According to RPBE, interstitial C at the Σ9 (221)[1-10] symmetric tilt grain boundary in fluorite CoSi2 (0.79 solute atoms per nm²) (remark: not checked against measurements) has a most-stable-site segregation energy, bulk CoSi2 same-site reference, negative when bound of -0.58 eV.